crystal  case  theory  B z-coordinate relative to the top atoms of the clean slab (positive towards vacuum) [Å]  distance from the boron atom to its nearest silicon neighbor [Å]  Bader charge on B [e]
interstitial B beneath the Si-terminated (101̄1) surface of hexagonal MoSi₂  1.4 B atoms/nm², most stable site up to 2.15 Å deep  rev-vdW-DF2  -1.09  1.97  -1.68